First-principles data

crystal  method  r(Sc···Cl) of the scissile bond in the transition structure [Å]  d_TS(Al-Cl), forming bond [Å]  imaginary frequency of the transition state (magnitude, rigid slab) [1/cm]  q_Bader(ads) at the TS [e]  ΔZPE‡ (forward) [eV]
reaction Al(CH3CH(CH2)CH3)2* + ScCp2Cl* → Al(CH3CH(CH2)CH3)2Cl* + ScCp2* on Al/Sc-terminated Al3Sc(111)  rev-vdW-DF2  2.82  3.00  56  -0.28  -0.05